Calculations on InAsSe [Pnma] with a learned potential, on slabs that it relaxed and DFT didn't yield an area-weighted surface energy of the Wulff shape (MLIP-relaxed slabs, no DFT relaxation) of 0.66 J m-2, a surface area share of the dominant form in the equilibrium morphology (slabs relaxed by ML potential, not DFT) of 23 %, a flatness of the Wulff construction from slabs optimized with a machine-learned interatomic potential and not with DFT of 1.39, an equilibrium crystal shape (ECS) elongation from MLFF-relaxed slabs without DFT relaxation of 1.01 and an equilibrium morphology sphericity (slabs optimised by ML potential, not by DFT) of 0.939.
With a learned potential, on slabs that it relaxed and DFT didn't, we obtain for Ba₇Sn(BO₃)₆ [R3̄, No. 148] an area-weighted surface energy of the Wulff shape (MLIP-relaxed slabs, no DFT relaxation) of 0.91 J m-2, a surface area share of the dominant form in the equilibrium morphology (slabs relaxed by ML potential, not DFT) of 43 %, a flatness of the Wulff construction from slabs optimized with a machine-learned interatomic potential and not with DFT of 1, an equilibrium crystal shape (ECS) elongation from MLFF-relaxed slabs without DFT relaxation of 1.06 and an equilibrium morphology sphericity (slabs optimised by ML potential, not by DFT) of 0.934.
Calculations on BiInO₄ [Cmmm, No. 65] with a learned potential, on slabs that it relaxed and DFT didn't yield an area-weighted surface energy of the Wulff shape (MLIP-relaxed slabs, no DFT relaxation) of 1.11 J m-2, a surface area share of the dominant form in the equilibrium morphology (slabs relaxed by ML potential, not DFT) of 38 %, a flatness of the Wulff construction from slabs optimized with a machine-learned interatomic potential and not with DFT of 1.42, an equilibrium crystal shape (ECS) elongation from MLFF-relaxed slabs without DFT relaxation of 1.29 and an equilibrium morphology sphericity (slabs optimised by ML potential, not by DFT) of 0.88.
With a learned potential, on slabs that it relaxed and DFT didn't, we obtain for HfPtAl [P6̄2c, No. 190] an area-weighted surface energy of the Wulff shape (MLIP-relaxed slabs, no DFT relaxation) of 2.279 J m-2, a surface area share of the dominant form in the equilibrium morphology (slabs relaxed by ML potential, not DFT) of 44 %, a flatness of the Wulff construction from slabs optimized with a machine-learned interatomic potential and not with DFT of 1.09, an equilibrium crystal shape (ECS) elongation from MLFF-relaxed slabs without DFT relaxation of 1 and an equilibrium morphology sphericity (slabs optimised by ML potential, not by DFT) of 0.97.
Calculations on Sb₂AsSe₂ [C2/m, No. 12] with a learned potential, on slabs that it relaxed and DFT didn't yield an area-weighted surface energy of the Wulff shape (MLIP-relaxed slabs, no DFT relaxation) of 0.47 J m-2, a surface area share of the dominant form in the equilibrium morphology (slabs relaxed by ML potential, not DFT) of 39 %, a flatness of the Wulff construction from slabs optimized with a machine-learned interatomic potential and not with DFT of 1.63, an equilibrium crystal shape (ECS) elongation from MLFF-relaxed slabs without DFT relaxation of 1.05 and an equilibrium morphology sphericity (slabs optimised by ML potential, not by DFT) of 0.89.
With a learned potential, on slabs that it relaxed and DFT didn't, we obtain for benitoite-type BaSi₄O₉ (face: (1 1 2)) an area-weighted surface energy of the Wulff shape (MLIP-relaxed slabs, no DFT relaxation) of 1.339 J m-2, a surface area share of the dominant form in the equilibrium morphology (slabs relaxed by ML potential, not DFT) of 85 %, a flatness of the Wulff construction from slabs optimized with a machine-learned interatomic potential and not with DFT of 1, an equilibrium crystal shape (ECS) elongation from MLFF-relaxed slabs without DFT relaxation of 1.02, an equilibrium morphology sphericity (slabs optimised by ML potential, not by DFT) of 0.92 and an area fraction of {112} facets in the Wulff shape (MLIP-relaxed slabs, no DFT relaxation) of 85 %.
Calculations on Ba₃Ir₂O₇ [I4/mmm, No. 139] with a learned potential, on slabs that it relaxed and DFT didn't yield an area-weighted surface energy of the Wulff shape (MLIP-relaxed slabs, no DFT relaxation) of 0.83 J m-2, a surface area share of the dominant form in the equilibrium morphology (slabs relaxed by ML potential, not DFT) of 50 %, a flatness of the Wulff construction from slabs optimized with a machine-learned interatomic potential and not with DFT of 1.86, an equilibrium crystal shape (ECS) elongation from MLFF-relaxed slabs without DFT relaxation of 1 and an equilibrium morphology sphericity (slabs optimised by ML potential, not by DFT) of 0.83.
Calculations on MnRu₄Ga₃ [I4/mmm, No. 139] (face: (1 0 0)) with a learned potential, on slabs that it relaxed and DFT didn't yield an area-weighted surface energy of the Wulff shape (MLIP-relaxed slabs, no DFT relaxation) of 2.55 J m-2, a surface area share of the dominant form in the equilibrium morphology (slabs relaxed by ML potential, not DFT) of 43 %, a flatness of the Wulff construction from slabs optimized with a machine-learned interatomic potential and not with DFT of 1, an equilibrium crystal shape (ECS) elongation from MLFF-relaxed slabs without DFT relaxation of 1, an equilibrium morphology sphericity (slabs optimised by ML potential, not by DFT) of 0.96 and an area fraction of {100} facets in the Wulff shape (MLIP-relaxed slabs, no DFT relaxation) of 24 %.
With a learned potential, on slabs that it relaxed and DFT didn't, we obtain for CaMg₂N₂ [P3̄m1, No. 164] an area-weighted surface energy of the Wulff shape (MLIP-relaxed slabs, no DFT relaxation) of 1.08 J m-2, a surface area share of the dominant form in the equilibrium morphology (slabs relaxed by ML potential, not DFT) of 78 %, a flatness of the Wulff construction from slabs optimized with a machine-learned interatomic potential and not with DFT of 1.17, an equilibrium crystal shape (ECS) elongation from MLFF-relaxed slabs without DFT relaxation of 1 and an equilibrium morphology sphericity (slabs optimised by ML potential, not by DFT) of 0.842.
Calculations on TiSn₄O₁₀ [P1̄, No. 2] with a learned potential, on slabs that it relaxed and DFT didn't yield an area-weighted surface energy of the Wulff shape (MLIP-relaxed slabs, no DFT relaxation) of 1.55 J m-2, a surface area share of the dominant form in the equilibrium morphology (slabs relaxed by ML potential, not DFT) of 24 %, a flatness of the Wulff construction from slabs optimized with a machine-learned interatomic potential and not with DFT of 1.11, an equilibrium crystal shape (ECS) elongation from MLFF-relaxed slabs without DFT relaxation of 1.25 and an equilibrium morphology sphericity (slabs optimised by ML potential, not by DFT) of 0.92.
With a learned potential, on slabs that it relaxed and DFT didn't, we obtain for Y₅W₂O₁₂ [C2/m, No. 12] an area-weighted surface energy of the Wulff shape (MLIP-relaxed slabs, no DFT relaxation) of 1.40 J m-2, a surface area share of the dominant form in the equilibrium morphology (slabs relaxed by ML potential, not DFT) of 48 %, a flatness of the Wulff construction from slabs optimized with a machine-learned interatomic potential and not with DFT of 1.23, an equilibrium crystal shape (ECS) elongation from MLFF-relaxed slabs without DFT relaxation of 1.05 and an equilibrium morphology sphericity (slabs optimised by ML potential, not by DFT) of 0.91.
With a learned potential, on slabs that it relaxed and DFT didn't, we obtain for Mn₂Co₅SiB₂ [P4/mbm, No. 127] (face: (3 1 1)) an area-weighted surface energy of the Wulff shape (MLIP-relaxed slabs, no DFT relaxation) of 2.81 J m-2, a surface area share of the dominant form in the equilibrium morphology (slabs relaxed by ML potential, not DFT) of 40 %, a flatness of the Wulff construction from slabs optimized with a machine-learned interatomic potential and not with DFT of 1, an equilibrium crystal shape (ECS) elongation from MLFF-relaxed slabs without DFT relaxation of 1.028, an equilibrium morphology sphericity (slabs optimised by ML potential, not by DFT) of 0.97 and an area fraction of {311} facets in the Wulff shape (MLIP-relaxed slabs, no DFT relaxation) of 40 %.
Calculations on Ba₇Ti₂Nb₄O₂₁ [R3̄m, No. 166] with a learned potential, on slabs that it relaxed and DFT didn't yield an area-weighted surface energy of the Wulff shape (MLIP-relaxed slabs, no DFT relaxation) of 1.05 J m-2, a surface area share of the dominant form in the equilibrium morphology (slabs relaxed by ML potential, not DFT) of 29 %, a flatness of the Wulff construction from slabs optimized with a machine-learned interatomic potential and not with DFT of 1.36, an equilibrium crystal shape (ECS) elongation from MLFF-relaxed slabs without DFT relaxation of 1 and an equilibrium morphology sphericity (slabs optimised by ML potential, not by DFT) of 0.93.
With a learned potential, on slabs that it relaxed and DFT didn't, we obtain for In₄SbTe₃ [I4/mmm, No. 139] (face: (0 0 1)) an area-weighted surface energy of the Wulff shape (MLIP-relaxed slabs, no DFT relaxation) of 0.43 J m-2, a surface area share of the dominant form in the equilibrium morphology (slabs relaxed by ML potential, not DFT) of 47 %, a flatness of the Wulff construction from slabs optimized with a machine-learned interatomic potential and not with DFT of 1, an equilibrium crystal shape (ECS) elongation from MLFF-relaxed slabs without DFT relaxation of 1.05, an equilibrium morphology sphericity (slabs optimised by ML potential, not by DFT) of 0.89 and an area fraction of {001} facets in the Wulff shape (MLIP-relaxed slabs, no DFT relaxation) of 23.3 %.
With a learned potential, on slabs that it relaxed and DFT didn't, we obtain for RbGaSe₂ [C2/c, No. 15] an area-weighted surface energy of the Wulff shape (MLIP-relaxed slabs, no DFT relaxation) of 0.23 J m-2, a surface area share of the dominant form in the equilibrium morphology (slabs relaxed by ML potential, not DFT) of 47 %, a flatness of the Wulff construction from slabs optimized with a machine-learned interatomic potential and not with DFT of 1.03, an equilibrium crystal shape (ECS) elongation from MLFF-relaxed slabs without DFT relaxation of 2.66 and an equilibrium morphology sphericity (slabs optimised by ML potential, not by DFT) of 0.823.
Calculations on Hf₁₅SnO₃₂ [P1, No. 1] with a learned potential, on slabs that it relaxed and DFT didn't yield an area-weighted surface energy of the Wulff shape (MLIP-relaxed slabs, no DFT relaxation) of 1.56 J m-2, a surface area share of the dominant form in the equilibrium morphology (slabs relaxed by ML potential, not DFT) of 25 %, a flatness of the Wulff construction from slabs optimized with a machine-learned interatomic potential and not with DFT of 1.11, an equilibrium crystal shape (ECS) elongation from MLFF-relaxed slabs without DFT relaxation of 1.03 and an equilibrium morphology sphericity (slabs optimised by ML potential, not by DFT) of 0.886.
Calculations on monoclinic InNbO₄ with a learned potential, on slabs that it relaxed and DFT didn't yield an area-weighted surface energy of the Wulff shape (MLIP-relaxed slabs, no DFT relaxation) of 1.24 J m-2, a surface area share of the dominant form in the equilibrium morphology (slabs relaxed by ML potential, not DFT) of 34 %, a flatness of the Wulff construction from slabs optimized with a machine-learned interatomic potential and not with DFT of 1.2, an equilibrium crystal shape (ECS) elongation from MLFF-relaxed slabs without DFT relaxation of 1.212 and an equilibrium morphology sphericity (slabs optimised by ML potential, not by DFT) of 0.91.
Calculations on Nb₃W(PO₄)₆ [R3, No. 146] (face: (1 0 4)) with a learned potential, on slabs that it relaxed and DFT didn't yield an area-weighted surface energy of the Wulff shape (MLIP-relaxed slabs, no DFT relaxation) of 1.00 J m-2, a surface area share of the dominant form in the equilibrium morphology (slabs relaxed by ML potential, not DFT) of 29 %, a flatness of the Wulff construction from slabs optimized with a machine-learned interatomic potential and not with DFT of 1.033, an equilibrium crystal shape (ECS) elongation from MLFF-relaxed slabs without DFT relaxation of 1, an equilibrium morphology sphericity (slabs optimised by ML potential, not by DFT) of 0.96 and an area fraction of {104} facets in the Wulff shape (MLIP-relaxed slabs, no DFT relaxation) of 18 %.
With a learned potential, on slabs that it relaxed and DFT didn't, we obtain for EuGaSn [P63/mmc] an area-weighted surface energy of the Wulff shape (MLIP-relaxed slabs, no DFT relaxation) of 0.803 J m-2, a surface area share of the dominant form in the equilibrium morphology (slabs relaxed by ML potential, not DFT) of 73 %, a flatness of the Wulff construction from slabs optimized with a machine-learned interatomic potential and not with DFT of 1.12, an equilibrium crystal shape (ECS) elongation from MLFF-relaxed slabs without DFT relaxation of 1 and an equilibrium morphology sphericity (slabs optimised by ML potential, not by DFT) of 0.92.
Calculations on orthorhombic SrCuO₂ with a learned potential, on slabs that it relaxed and DFT didn't yield an area-weighted surface energy of the Wulff shape (MLIP-relaxed slabs, no DFT relaxation) of 0.89 J m-2, a surface area share of the dominant form in the equilibrium morphology (slabs relaxed by ML potential, not DFT) of 48 %, a flatness of the Wulff construction from slabs optimized with a machine-learned interatomic potential and not with DFT of 1.001, an equilibrium crystal shape (ECS) elongation from MLFF-relaxed slabs without DFT relaxation of 1.1 and an equilibrium morphology sphericity (slabs optimised by ML potential, not by DFT) of 0.88.
With a learned potential, on slabs that it relaxed and DFT didn't, we obtain for orthorhombic DyAlO₃ an area-weighted surface energy of the Wulff shape (MLIP-relaxed slabs, no DFT relaxation) of 1.76 J m-2, a surface area share of the dominant form in the equilibrium morphology (slabs relaxed by ML potential, not DFT) of 51 %, a flatness of the Wulff construction from slabs optimized with a machine-learned interatomic potential and not with DFT of 1.02, an equilibrium crystal shape (ECS) elongation from MLFF-relaxed slabs without DFT relaxation of 1.05 and an equilibrium morphology sphericity (slabs optimised by ML potential, not by DFT) of 0.939.
With a learned potential, on slabs that it relaxed and DFT didn't, we obtain for W₃B₂ [Cmmm, No. 65] (face: (0 2 1)) an area-weighted surface energy of the Wulff shape (MLIP-relaxed slabs, no DFT relaxation) of 3.35 J m-2, a surface area share of the dominant form in the equilibrium morphology (slabs relaxed by ML potential, not DFT) of 46.9 %, a flatness of the Wulff construction from slabs optimized with a machine-learned interatomic potential and not with DFT of 1.03, an equilibrium crystal shape (ECS) elongation from MLFF-relaxed slabs without DFT relaxation of 1.01, an equilibrium morphology sphericity (slabs optimised by ML potential, not by DFT) of 0.94 and an area fraction of {021} facets in the Wulff shape (MLIP-relaxed slabs, no DFT relaxation) of 1 %.